We ran r2SCAN+rVV10 on a (001)-oriented tetragonal PbZr0.5Ti0.5O3 film (P4mm) sandwiched between shorted oxygen-terminated IrO2(101) electrodes (11 cation planes thick, ending in (Zr,Ti)O2, ordered alloy, rutile IrO2 strained to fit the film, abrupt single-domain model, at the interface that the polarization points away from) (remark: not checked against measurements; the electrode is strained by up to 5.9%; an electrode reconstructed; the film reconstructed here) and found that its areal number density of film Zr to electrode O contacts is 3.1 per nm², its closest Zr(film)···O(electrode) contact is 2.13 Å, its average Zr–O contact length (Zr in the film, O in the electrode) is 2.20 Å, its areal number density of film Ti to electrode Ir contacts is 7.3 per nm², its closest Ti(film)···Ir(electrode) contact is 2.84 Å and its average Ti–Ir contact length (Ti in the film, Ir in the electrode) is 3.30 Å.